Computed values

Within vdW-DF3-opt1, SnGe₄C₂Si in I4̄ (remark: doubtful: it includes the strain energy of another functional's geometry) is found to have a mixing energy relative to SnGe₆Si and SnC₆Si in the I4̄ structure of 199.7 meV per atom.